Simulation summary

When the (001) surface of TiSe in Pnma (9.4 Å film) is calculated with PET-MAD-S 1.6 (machine-learned potential), the surface energy is 0.96 J/m². We ran r²SCAN+rVV10 on a neutral palladium-on-silicon antisite defect (site 2 of 2) in trigonal Pd2Si in P31m (27-atom host supercell) and found that its density of states within about 0.4 eV of the Fermi level is 0.356 states/eV per atom. We ran PBE on the (001) surface of PdTeSe in C2/m (5.8 Å film) and found that its density of states within about 0.2 eV of the Fermi level is 0.461 states/eV per atom. When a neutral cadmium-on-aluminum antisite defect in cubic ZnCdAl4O8 in F-43m (28-atom host supercell) is calculated with revPBE (remark: doubtful), the net spin moment of the cell is 0.497 μB and the largest spin moment on one atom is 0.075 μB.